According to DFT-r2SCAN, RbAg3Cd(CN)6 (space group P312) has a field gradient Vzz (Rb) of 1.49 ×10²¹ V/m², a field gradient's asymmetry (Rb) of 0.00, a quadrupole coupling size (Rb) of 4.82 MHz, a highest NQR line (Rb) of 2.41 MHz, a field gradient Vzz (Ag) of -33.5 ×10²¹ V/m² and a field gradient's asymmetry (Ag) of 0.04.
According to DFT-r2SCAN, AgPd5As (space group P4/mmm, No. 123) has a field gradient Vzz (Ag) of 2.61 ×10²¹ V/m², a field gradient's asymmetry (Ag) of 0.00, a field gradient Vzz (As) of 1.57 ×10²¹ V/m², a field gradient's asymmetry (As) of 0.00, a quadrupole coupling size (As) of 11.8 MHz and a highest NQR line (As) of 5.91 MHz.
At the DFT-r2SCAN level, CrSrTeO6 (space group P312, No. 149) shows a field gradient Vzz (Sr) of -5.10 ×10²¹ V/m², a field gradient's asymmetry (Sr) of 0.65, a quadrupole coupling size (Sr) of 37.6 MHz, a highest NQR line (Sr) of 6.05 MHz, a field gradient Vzz (Cr) of -8.47 ×10²¹ V/m² and a field gradient's asymmetry (Cr) of 0.09.
At the DFT-r2SCAN level, LaNb2N3 (space group Immm) shows a field gradient Vzz (La) of 4.84 ×10²¹ V/m², a field gradient's asymmetry (La) of 0.47, a quadrupole coupling size (La) of 24.1 MHz, a highest NQR line (La) of 5.05 MHz, a field gradient Vzz (Nb) of 9.19 ×10²¹ V/m² and a field gradient's asymmetry (Nb) of 0.11.
At the DFT-r2SCAN level, Zr4VNi4P4 (space group I4/m) shows a field gradient Vzz (P) of 2.53 ×10²¹ V/m² and a field gradient's asymmetry (P) of 0.45.
According to DFT-r2SCAN, LaN2 (space group C2/c) has a field gradient Vzz (La) of 9.45 ×10²¹ V/m², a field gradient's asymmetry (La) of 0.08, a quadrupole coupling size (La) of 47.1 MHz, a highest NQR line (La) of 10.1 MHz, a field gradient Vzz (N) of 1.86 ×10²¹ V/m² and a field gradient's asymmetry (N) of 0.82.
According to r²SCAN+U, CoFr2F6 (space group Fm-3m, No. 225) has a field gradient Vzz (F) of 18.0 ×10²¹ V/m² and a field gradient's asymmetry (F) of 0.15.
At the r²SCAN+rVV10 level, Pb2BaCl6 (space group P-31m, No. 162) shows a field gradient Vzz (Cl) of -5.56 ×10²¹ V/m², a field gradient's asymmetry (Cl) of 0.11, a quadrupole coupling size (Cl) of 11.0 MHz and a highest NQR line (Cl) of 5.51 MHz.
At the r²SCAN+rVV10 level, CdK2RbBr5 (space group I4/mcm, No. 140) shows a field gradient Vzz (Rb) of -1.33 ×10²¹ V/m², a field gradient's asymmetry (Rb) of 0.00, a quadrupole coupling size (Rb) of 4.28 MHz, a highest NQR line (Rb) of 2.14 MHz, a field gradient Vzz (K) of -1.62 ×10²¹ V/m² and a field gradient's asymmetry (K) of 0.25.
At the r²SCAN+rVV10 level, PbGeTe2 (space group R-3m) shows a field gradient Vzz (Pb) of -2.21 ×10²¹ V/m², a field gradient's asymmetry (Pb) of 0.00, a field gradient Vzz (Ge) of 0.139 ×10²¹ V/m², a field gradient's asymmetry (Ge) of 0.00, a quadrupole coupling size (Ge) of 0.659 MHz and a highest NQR line (Ge) of 0.110 MHz.
According to r²SCAN+rVV10, Sr5Si2As6 (space group Pbam) has a field gradient Vzz (Si) of -2.25 ×10²¹ V/m² and a field gradient's asymmetry (Si) of 0.33.
At the DFT-r2SCAN level, SnNiSr (space group P4/nmm, No. 129) shows a field gradient Vzz (Sr) of 0.41 ×10²¹ V/m², a field gradient's asymmetry (Sr) of 0.00, a quadrupole coupling size (Sr) of 3.04 MHz, a highest NQR line (Sr) of 0.507 MHz, a field gradient Vzz (Ni) of -0.10 ×10²¹ V/m² and a field gradient's asymmetry (Ni) of 0.00.
According to DFT-r2SCAN, Ga2PdMg8 (space group C2/m, No. 12) has a field gradient Vzz (Pd) of -2.47 ×10²¹ V/m², a field gradient's asymmetry (Pd) of 0.15, a quadrupole coupling size (Pd) of 39.4 MHz, a highest NQR line (Pd) of 11.8 MHz, a field gradient Vzz (Ga) of 3.03 ×10²¹ V/m² and a field gradient's asymmetry (Ga) of 0.69.
According to DFT-r2SCAN, V3W2Si3 (space group Ibam) has a field gradient Vzz (W) of -6.78 ×10²¹ V/m² and a field gradient's asymmetry (W) of 0.00.
According to DFT-r2SCAN, Na3Mg(CO3)(PO4) (space group P21/m) has a field gradient Vzz (Mg) of 0.57 ×10²¹ V/m², a field gradient's asymmetry (Mg) of 0.21, a quadrupole coupling size (Mg) of 2.76 MHz, a highest NQR line (Mg) of 0.821 MHz, a field gradient Vzz (C) of 3.05 ×10²¹ V/m² and a field gradient's asymmetry (C) of 0.02.
At the r²SCAN+rVV10 level, C14H18Cl2N2O2Ti (space group Cc, No. 9) shows a field gradient Vzz (Ti) of -6.74 ×10²¹ V/m², a field gradient's asymmetry (Ti) of 0.83, a quadrupole coupling size (Ti) of 40.3 MHz and a highest NQR line (Ti) of 8.00 MHz.